formula  symmetry  case  functional  largest local spin magnetic moment μ_spin [Bohr magnetons]
MnSiN2 (manganese silicon nitride)  Pna2_1  biaxially strained by +3.6% in the (001) plane  r²SCAN  3.851